Calculated properties

a-Al2O3 (7.2 OH/nm²), reaction O-H* + MoCl5 → O-MoCl4* + HCl at a full inhibitor layer of iodoethane (bound by EtI + H* → C2H5* + HI; 4.5 per nm²), 1.11 nm² supercell, gas pressure 10 Pa | transition-state theory on optB88-vdW//r2SCAN+rVV10 (remark: not checked against measurements; from a constrained structure, not a true saddle; one patch of a glass that a learned potential made; the slab has a lower form; with estimated vibrations) | Arrhenius activation energy for reaction from the adsorbed state (400 °C): 1.60 eV | lg(k/s⁻¹) for the reaction starting from the adsorbed state, 400 °C: 1.2 | log10 of the reaction probability at 400 °C: -8.3
a-Ta2O5 (4.7 OH/nm²), reaction Ru(tmm)(CO)3 → Ru(tmm)(CO)2* + CO (Ru(tmm)(CO)3 = tricarbonyl(trimethylenemethane)ruthenium), 1.27 nm² supercell, gas pressure 10 Pa | transition-state theory on optB88-vdW//r2SCAN+rVV10 (remark: r2SCAN+rVV10 missed its lab check on sticking probabilities; one patch of a glass that a learned potential made; the slab has a lower form) | Arrhenius activation energy for reaction from the adsorbed state (250 °C): 1.58 eV | lg(k/s⁻¹) for the reaction starting from the adsorbed state, 250 °C: -2.5 | log10 k_r (reverse reaction, k_r in s⁻¹) at 250 °C: 7.9 | log10 of the reaction probability at 250 °C: -10.8
gaseous TaClBr, name: bromochlorotantalum | r2SCAN-D4//ωB97X-D3(BJ) (remark: the doublet is spin-contaminated, so the true gap may differ much; a ground state's spin is unsure) | electronic energy difference E(doublet) − E(quartet): 0.16 eV
a-InGaZnO (In:Ga:Zn = 2:1:2), O atom (neighbours Ga at 1.80 Å (which has 4 O), Ga at 1.89 Å (3 O), Zn at 1.95 Å (5 O); 3.0 Å from the defect) at an O vacancy holding one H (charge -1; as H on metal; the missing O was bonded to 1 In, 1 Ga and 2 Zn; nearest metals Ga at 1.5 Å, In at 1.9 Å, Zn at 2.2 Å, In at 3.0 Å and In at 3.6 Å) | r2SCAN ΔSCF (remark: not checked against measurements; a learned potential made the glass; metals trap two of the electrons, and in HSE06 such forms are almost never as stable as charge +1; without the cell's charged background, about 0.2 eV higher per unit of positive charge) | O 1s chemical shift in binding energy, referenced to the average of all O sites in the defect-free film: -0.10 eV